Computed values

Within HSE06 hybrid DFT, a N–Ca defect pair (N_O–Ca_Hf) in monoclinic HfO2 (charge 0, spin 1/2, on the O site with 3 Hf at a mean 2.08 Å, about C1 symmetry, nucleus: Hf with 7 O at 2.07 to 2.24 Å and 1 N at 2.28 Å, 2.28 Å from the atom with the most spin) (remark: the isotropic part lacks core polarization) is found to have an isotropic ¹⁷⁷Hf hyperfine coupling a of -9.36 MHz and an axial ¹⁷⁷Hf hyperfine coupling b (A∥ = a + 2b) of -0.37 MHz.
Within r2SCAN on HSE06 geometries, an Y–F defect pair (Y_Zr–F_O) in HfZrO4 (Pc, no. 7) (polar orthorhombic phase, Hf and Zr in alternate (001) planes, charge -1, spin 1/2, on the O site with 1 Hf and 2 Zr at a mean 2.11 Å, about C1 symmetry, nucleus: Hf with 7 O at 2.06 to 2.23 Å, 3.39 Å from the atom with the most spin) (remark: hardly checked against measurements for such a metal; this charge is never the stable one; the isotropic part lacks core polarization) is found to have an isotropic ¹⁷⁷Hf hyperfine coupling a of 21.9 MHz and an axial ¹⁷⁷Hf hyperfine coupling b (A∥ = a + 2b) of -0.82 MHz.